We ran PBEsol on HSE06 geometries on a Ga vacancy neighboring N-site O in wurtzite gallium(III) nitride (charge 0, spin 1, about Cs symmetry, nucleus: Ga with 4 N at 1.88 to 1.99 Å, 4.68 Å from the atom with the most spin) (remark: the ground state is unsure) and found that its nuclear quadrupole coupling constant (NQCC) of gallium-69 is -20.4 MHz and its net spin within the atom's Voronoi cell is 0.003 electrons.
We ran HSE06 on a N interstitial in monoclinic gallium(III) oxide (charge +1, spin 1, about Cs symmetry, nucleus: Ga with 4 O at 1.83 to 1.86 Å, 3.08 Å from the atom with the most spin) (remark: the sign means little, as η is near 1) and found that its nuclear quadrupole coupling constant (NQCC) of gallium-69 is -15.9 MHz and its asymmetry of the EFG tensor is 0.97.